Y₂Nb₃Si₄ in P2₁/c; r2SCAN; magnetic moment 0.00 μ_B/atom
Sr2CrWO6 in I4/mmm; r2SCAN+U; mean atomic volume 12.2 Å3/atom
LaCo₃Ni₂ in P6/mmm; r2SCAN (remark: the magnetic order is undecided); maximum on-site magnetic moment 1.80 Bohr magnetons; μ_0M 0.69 T; modulus of the electron spin polarization P(E_F) 65 %; energy change from FM to the most stable non-FM ordering 1 meV per magnetic atom
LiSrN in P42/mmc; r2SCAN; mass per unit volume 3.34 g/cm³; E_hull (compound itself excluded from the hull) -16 meV atom⁻¹; cohesive energy E_c 3.33 eV atom⁻¹